InAl7N8 in Cm, B on In's site, an ordered alloy
functional: r²SCAN with HSE06 band edges
remark: a charge may not be stable
most positive thermodynamically stable charge state: 1 e
lowest stable charge state q: 0.00 e

α-AlF3 in R-3c, ruthenium on the aluminum site
functional: HSE06 hybrid DFT
remark: a further charge may be stable
most positive thermodynamically stable charge state: 2 e
lowest stable charge state q: -1 e